Within r²SCAN+rVV10, amorphous Al29Hf28Y22Zr21 oxide (remark: a learned potential made the glass) is found to have a mass per unit volume of 6.174 g/cm3, a Young's modulus of elasticity of 140 GPa, an avg. CN of cations of 5.97, a mean nearest-neighbour bond distance of 2.099 Å and a formation energy per atom of -3.62 eV per atom.

non-crystalline tantalum hafnium oxide (Hf/(Ta+Hf) = 0.19) was studied in r²SCAN+rVV10 (remark: a learned potential made the glass), where its mass per unit volume equals 7.901 g/cm3, its Young's modulus of elasticity equals 102 GPa, its avg. CN of cations equals 5.76, its mean nearest-neighbour bond distance equals 1.987 Å and its formation energy per atom equals -3.14 eV per atom.

amorphous Y39Hf31Zr30 oxynitride with 29% N was studied in r²SCAN+rVV10 (remark: a learned potential made the glass), where its mass per unit volume equals 6.713 g/cm3, its Young's modulus of elasticity equals 135 GPa, its avg. CN of cations equals 6.02, its mean nearest-neighbour bond distance equals 2.206 Å and its formation energy per atom equals -3.14 eV per atom.

non-crystalline In-Ga-Sn-O (cation ratio In:Ga:Sn = 61:26:13) was studied in r²SCAN+rVV10 (remark: a learned potential made the glass), where its mass per unit volume equals 6.498 g/cm3, its Young's modulus of elasticity equals 117 GPa, its avg. CN of cations equals 5.43, its mean nearest-neighbour bond distance equals 2.083 Å and its formation energy per atom equals -1.84 eV per atom.

Within r²SCAN+rVV10, non-crystalline Ge–As–Se–S (16 at.% Ge, 37 at.% As, 30 at.% Se and 17 at.% S) (remark: a learned potential made the glass) is found to have a mass per unit volume of 4.066 g/cm3, a Young's modulus of elasticity of 19.9 GPa, an average coordination number of 2.70, a mean nearest-neighbour bond distance of 2.392 Å and a formation energy per atom of -0.0880 eV per atom.

Within a learned potential, non-crystalline As–Te–Se (41 at.% As, 39.5 at.% Te and 19.5 at.% Se) is found to have a density (d) of 5.015 g/cm3, a total atom concentration of 31.29 atoms/nm³ and an average coordination number of 2.48.

non-crystalline Ge–Sb–Te–S (9 at.% Ge, 15 at.% Sb, 32 at.% Te and 44 at.% S) was studied in r²SCAN+rVV10 (remark: a learned potential made the glass), where its mass per unit volume equals 4.416 g/cm3, its Young's modulus of elasticity equals 20.0 GPa, its average coordination number equals 2.43, its mean nearest-neighbour bond distance equals 2.507 Å and its formation energy per atom equals -0.106 eV per atom.

non-crystalline titanium aluminum oxide (Al/(Ti+Al) = 0.35) was studied in r²SCAN+rVV10 (remark: a learned potential made the glass), where its mass per unit volume equals 3.665 g/cm3, its Young's modulus of elasticity equals 138 GPa, its avg. CN of cations equals 5.25, its mean nearest-neighbour bond distance equals 1.899 Å and its formation energy per atom equals -3.27 eV per atom.

non-crystalline silicon aluminum tantalum oxide (Al/(Si+Al+Ta) = 0.36, Ta/(Si+Al+Ta) = 0.24) was studied in a learned potential, where its density (d) equals 3.672 g/cm3, its total atom concentration equals 68.11 atoms/nm³ and its cation coordination number (average) equals 4.358.

non-crystalline aluminum titanium hafnium oxide (Ti/(Al+Ti+Hf) = 0.38, Hf/(Al+Ti+Hf) = 0.22) was studied in r²SCAN+rVV10 (remark: a learned potential made the glass), where its mass per unit volume equals 5.068 g/cm3, its Young's modulus of elasticity equals 140 GPa, its avg. CN of cations equals 5.39, its mean nearest-neighbour bond distance equals 1.944 Å and its formation energy per atom equals -3.36 eV per atom.

a-Ni–Ta–Cu (70 at.% Ni, 19 at.% Ta and 11 at.% Cu) was studied in r2SCAN meta-GGA (remark: a learned potential made the glass), where its mass per unit volume equals 11.41 g/cm3, its average coordination number equals 12.2, its mean nearest-neighbour bond distance equals 2.562 Å and its formation energy per atom equals -0.0756 eV per atom.

Within r²SCAN+rVV10, non-crystalline gallium hafnium titanium tellurium oxide (Ga/(Ga+Hf+Ti+Te) = 0.19, Hf/(Ga+Hf+Ti+Te) = 0.18, Ti/(Ga+Hf+Ti+Te) = 0.05) (remark: a learned potential made the glass) is found to have a mass per unit volume of 5.905 g/cm3, a Young's modulus of elasticity of 61.6 GPa, an avg. CN of cations of 4.54, a mean nearest-neighbour bond distance of 1.974 Å and a formation energy per atom of -1.84 eV per atom.

non-crystalline Ga–Ge–As–Se (9 at.% Ga, 11.5 at.% Ge, 24 at.% As and 55.5 at.% Se) was studied in a learned potential, where its density (d) equals 4.346 g/cm3, its total atom concentration equals 34.24 atoms/nm³ and its average coordination number equals 2.726.

Within r²SCAN+rVV10, non-crystalline SiZrBON (28.8 at.% Si, 3.6 at.% Zr, 3.2 at.% B, 54.1 at.% O and 10.3 at.% N) (remark: a learned potential made the glass) is found to have a mass per unit volume of 2.555 g/cm3, a Young's modulus of elasticity of 82.9 GPa, an avg. CN of cations of 4.03, a mean nearest-neighbour bond distance of 1.683 Å and a formation energy per atom of -2.63 eV per atom.

Within r²SCAN+rVV10, non-crystalline AlLaYON (38.1 at.% Al, 2.6 at.% La, 2.6 at.% Y, 40.3 at.% O and 16.4 at.% N) (remark: a learned potential made the glass) is found to have a mass per unit volume of 3.498 g/cm3, a Young's modulus of elasticity of 155 GPa, an avg. CN of cations of 4.47, a mean nearest-neighbour bond distance of 1.932 Å and a formation energy per atom of -2.69 eV per atom.

non-crystalline aluminum hafnium yttrium oxide (Hf/(Al+Hf+Y) = 0.38, Y/(Al+Hf+Y) = 0.22) was studied in r²SCAN+rVV10 (remark: a learned potential made the glass), where its mass per unit volume equals 6.415 g/cm3, its Young's modulus of elasticity equals 146 GPa, its avg. CN of cations equals 5.78, its mean nearest-neighbour bond distance equals 2.070 Å and its formation energy per atom equals -3.58 eV per atom.

non-crystalline silicon magnesium oxide (Mg/(Si+Mg) = 0.06) was studied in r²SCAN+rVV10 (remark: a learned potential made the glass), where its mass per unit volume equals 2.193 g/cm3, its Young's modulus of elasticity equals 65.5 GPa, its avg. CN of cations equals 4.00, its mean nearest-neighbour bond distance equals 1.641 Å and its formation energy per atom equals -2.96 eV per atom.

Within r²SCAN+rVV10, amorphous Sn46In27Al16Zn11 oxide (remark: a learned potential made the glass) is found to have a mass per unit volume of 6.182 g/cm3, a Young's modulus of elasticity of 123 GPa, an avg. CN of cations of 5.49, a mean nearest-neighbour bond distance of 2.054 Å and a formation energy per atom of -1.97 eV per atom.

Within r²SCAN+rVV10, non-crystalline aluminum tantalum lanthanum oxide (Ta/(Al+Ta+La) = 0.2, La/(Al+Ta+La) = 0.19) (remark: a learned potential made the glass) is found to have a mass per unit volume of 5.185 g/cm3, a Young's modulus of elasticity of 113 GPa, an avg. CN of cations of 5.24, a mean nearest-neighbour bond distance of 2.023 Å and a formation energy per atom of -3.30 eV per atom.

amorphous Mo51Co49 was studied in r2SCAN meta-GGA (remark: a learned potential made the glass), where its mass per unit volume equals 9.688 g/cm3, its average coordination number equals 12.7, its mean nearest-neighbour bond distance equals 2.686 Å and its formation energy per atom equals 0.265 eV per atom.

Within r²SCAN+rVV10, non-crystalline tantalum niobium aluminum oxide (Nb/(Ta+Nb+Al) = 0.33, Al/(Ta+Nb+Al) = 0.31) (remark: a learned potential made the glass) is found to have a mass per unit volume of 5.240 g/cm3, a Young's modulus of elasticity of 82.4 GPa, an avg. CN of cations of 5.17, a mean nearest-neighbour bond distance of 1.912 Å and a formation energy per atom of -2.99 eV per atom.

Within r²SCAN+rVV10, amorphous Al83Hf10Si7 oxynitride with 39% N (remark: a learned potential made the glass) is found to have a mass per unit volume of 3.979 g/cm3, a Young's modulus of elasticity of 178 GPa, an avg. CN of cations of 4.41, a mean nearest-neighbour bond distance of 1.872 Å and a formation energy per atom of -2.45 eV per atom.

Within r²SCAN+rVV10, non-crystalline Ge–Sb–Se (5 at.% Ge, 28 at.% Sb and 67 at.% Se) (remark: a learned potential made the glass) is found to have a mass per unit volume of 4.971 g/cm3, a Young's modulus of elasticity of 19.7 GPa, a mean nearest-neighbour bond distance of 2.571 Å and a formation energy per atom of -0.144 eV per atom.

amorphous Si55Mg45 oxide was studied in r²SCAN+rVV10 (remark: a learned potential made the glass), where its mass per unit volume equals 2.667 g/cm3, its Young's modulus of elasticity equals 86.9 GPa, its avg. CN of cations equals 4.37, its mean nearest-neighbour bond distance equals 1.828 Å and its formation energy per atom equals -2.98 eV per atom.

Within r²SCAN+rVV10, amorphous Ge33Se34S33 (remark: a learned potential made the glass) is found to have a mass per unit volume of 3.394 g/cm3, a Young's modulus of elasticity of 16.5 GPa, an average coordination number of 2.66, a mean nearest-neighbour bond distance of 2.306 Å and a formation energy per atom of -0.240 eV per atom.

Within r2SCAN meta-GGA, amorphous Fe71B15Co14 (remark: a learned potential made the glass) is found to have a mass per unit volume of 7.589 g/cm3, an average coordination number of 12.3, a mean nearest-neighbour bond distance of 2.495 Å and a formation energy per atom of 0.0439 eV per atom.

non-crystalline HfAlON (28.1 at.% Hf, 9.4 at.% Al, 46.9 at.% O and 15.6 at.% N) was studied in r²SCAN+rVV10 (remark: a learned potential made the glass), where its mass per unit volume equals 8.640 g/cm3, its Young's modulus of elasticity equals 170 GPa, its avg. CN of cations equals 5.71, its mean nearest-neighbour bond distance equals 2.065 Å and its formation energy per atom equals -3.08 eV per atom.

Within r2SCAN meta-GGA, a-Zr–Co–B (69 at.% Zr, 22 at.% Co and 9 at.% B) (remark: a learned potential made the glass) is found to have a mass per unit volume of 6.823 g/cm3, an average coordination number of 12.0, a mean nearest-neighbour bond distance of 2.967 Å and a formation energy per atom of -0.0805 eV per atom.

Within r²SCAN+rVV10, non-crystalline Ga–Ge–Sb–Te (8 at.% Ga, 12 at.% Ge, 14 at.% Sb and 66 at.% Te) (remark: a learned potential made the glass) is found to have a mass per unit volume of 5.614 g/cm3, a Young's modulus of elasticity of 24.0 GPa, an average coordination number of 2.80, a mean nearest-neighbour bond distance of 2.771 Å and a formation energy per atom of -0.0337 eV per atom.

Within r²SCAN+rVV10, non-crystalline lanthanum silicon oxide (Si/(La+Si) = 0.25) (remark: a learned potential made the glass) is found to have a mass per unit volume of 5.579 g/cm3, a Young's modulus of elasticity of 78.8 GPa, an avg. CN of cations of 6.17, a mean nearest-neighbour bond distance of 2.353 Å and a formation energy per atom of -3.58 eV per atom.

Within r²SCAN+rVV10, non-crystalline niobium hafnium oxide (Hf/(Nb+Hf) = 0.45) (remark: a learned potential made the glass) is found to have a mass per unit volume of 6.228 g/cm3, a Young's modulus of elasticity of 95.8 GPa, an avg. CN of cations of 5.98, a mean nearest-neighbour bond distance of 2.039 Å and a formation energy per atom of -3.20 eV per atom.

non-crystalline hafnium zirconium yttrium titanium oxide (Zr/(Hf+Zr+Y+Ti) = 0.29, Y/(Hf+Zr+Y+Ti) = 0.12, Ti/(Hf+Zr+Y+Ti) = 0.08) was studied in r²SCAN+rVV10 (remark: a learned potential made the glass), where its mass per unit volume equals 7.401 g/cm3, its Young's modulus of elasticity equals 136 GPa, its avg. CN of cations equals 6.40, its mean nearest-neighbour bond distance equals 2.129 Å and its formation energy per atom equals -3.69 eV per atom.